First-principles data

At the optB86b-vdW on r²SCAN geometries level, Ga diffusing interstitially in orthorhombic RhSi [Pnma, No. 62] (lattice parameters b < a < c) (remark: not checked against measurements) shows an activation energy for migration in the [010] direction of 0.53 eV, a migration energy in the (100) plane of 0.92 eV, a barrier to long-range 3D migration of 1.65 eV, a formation energy of the highest transition state for Ga migration, referenced to bulk Ga of 2.89 eV, an energy cost of the true interstitial over the most stable form, where it replaces a host atom on its site of 0.48 eV and a direct interstitial hopping barrier (no intermediate substitutional configuration) of 1.50 eV.

At the r²SCAN+rVV10 level, diffusion of the interstitial H in bulk θ-CuAl2 (remark: the same calculation in r2SCAN missed its lab check) shows a migration energy of 0.07 eV.

At the RPBE level, diffusion of the pair of substitutional Cl and a vacancy on Al sites in bulk L12 Al3Sc (remark: not checked against measurements) shows a migration energy of 1.41 eV.

According to optB86b-vdW on r²SCAN geometries, Mg diffusing by the vacancy mechanism in cubic HfC [Fm-3m, No. 225] (substituting for Hf, as a complex with a vacant Hf site) (remark: not checked against measurements; a lower path may be missing; activation energies built on it missed their lab check) has a barrier to long-range 3D migration of 4.89 eV and an E_saddle,max (solute hops) − E_min (solute–vacancy pair) of 2.37 eV.

At the RPBE on r²SCAN geometries level, Hf diffusing by the vacancy mechanism in tetragonal WSi2 [I4/mmm, No. 139] (substituting for W, as a complex with a vacant W site) (remark: not checked against measurements; an upper bound; activation energies built on it missed their lab check) shows a migration energy in the (001) plane of 6.43 eV, an upper bound on the 3D migration barrier of 9.06 eV and an E_saddle,max (solute hops) − E_min (solute–vacancy pair) of 4.72 eV.

At the optB86b-vdW on r²SCAN geometries level, Cu diffusing by the vacancy mechanism in orthorhombic IrSi [Pnma, No. 62] (substitutional on the Ir site, paired with an Ir vacancy, b < a < c setting) (remark: not checked against measurements; an upper bound; activation energies built on it missed their lab check) shows an activation energy for migration in the [010] direction of 2.85 eV, an upper bound on the 3D migration barrier of 2.88 eV and an E_saddle,max (solute hops) − E_min (solute–vacancy pair) of 2.34 eV.

At the HSE06 level, Ru diffusing interstitially in zircon-type HfSiO4 (path: the lowest for long-range travel along one line, charge +2) (remark: a change of spin could lower the barrier; not checked against measurements) shows a migration barrier of 2.21 eV and a migration volume (positive if pressure raises the barrier) of 7.1 Å^3.

According to PBEsol on r²SCAN geometries, Li migration by the interstitial mechanism in Ti3SiC2 [P63/mmc] (remark: not checked against measurements) has a migration energy in the (001) plane of 0.35 eV, an upper bound on the 3D migration barrier of 4.24 eV and a formation energy of the highest transition state for Li migration, referenced to bulk Li of 1.67 eV.